CdSbO2Cl (space group C2/m) by r²SCAN => atomic volume 17.7 Å^3/atom
Li2PdS2 (space group Cmc2_1, #36) by GGA-PBEsol => atomic volume 15.8 Å^3/atom
Tl2O2ClBr (space group Pmm2, #25) by rev-vdW-DF2 => E_form -0.79 eV per atom
LuSeO3F (space group P-1, #2) by SevenNet-l3i5+D3(BJ) (machine-learned potential) (remark: doubtful) => E_form -2.48 eV per atom
TiCr2TaC2 (space group P6_3/mmc, #194) by GGA-PBEsol => crystallographic density Dx 8.916 g cm⁻³, avg. NN distance rNN 2.118 Å, lattice parameter along the a axis 2.883 Å, c-axis lattice parameter 18.46 Å, mean distance between the tantalum site and the 12 closest atoms 2.862 Å
Cs2KMoBrCl5 (space group I4mm, #107) by BLYP => atomic volume 34.6 Å^3/atom
Li2PbSnS2Se2 (space group P2, #3), biaxial ε∥ = -1.5%, (001) plane by HSE => calculated electronic band gap 2.56 eV
BaYb2NiO5 (space group Immm, #71) by PBEsol+SOC (remark: 4f moments left out) => density of electronic states g(E) within roughly 0.2 eV on either side of the Fermi level 0.321 states/eV per atom, largest single-site spin moment (m_max) 1.141 μ_B, largest magnitude of the atomic orbital moment μL 0.105 μ_B
K2CrSi3O9 (space group P1, #1) by PBE+U => E_form -2.82 eV per atom
SnPt2S4Se2 (space group P3m1), -0.75% biaxial strain in the (0001) plane by r2SCANh => calculated electronic band gap 1.47 eV
V4C2GaSn (space group P-6m2, #187) by HSE => atomic volume 12.3 Å^3/atom
WPd4Ag (space group Pmmm, #47) by MACE-MPA-0 (machine-learned potential) => Voigt–Reuss–Hill shear modulus 64.59 GPa, Hill Young's modulus EH 171.2 GPa, Poisson's ratio (Hill) 0.325, vL (polycrystal) 4.441 km s⁻¹, polycrystalline transverse sound velocity 2.260 km s⁻¹, θD from the mean sound velocity 301.1 K